Task: estimate the r²SCAN+rVV10 result for RuRbOF4 in C2/m.
Answer: bulk modulus B0 46 GPa

Q: What does r²SCAN+rVV10 give for Ba2Cd in P4/mmm?
A: The calculated density is 4.49 g cm⁻³, the E_coh per atom is 2.10 eV/atom and the DOS at EF is 0.925 per eV per atom.